DFT results

compound	case	functional	remark	⁷¹Ga quadrupole coupling C_Q (eQV_zz/h) [MHz]
amorphous InGaZnO4 of low density (4.75 g/cm³)	Ga atom (bonded to 4 O at 1.82 to 1.97 Å), defect-free, quenched sample 1	LAK on r²SCAN geometries	such values missed their lab check; a learned potential made the glass	19.2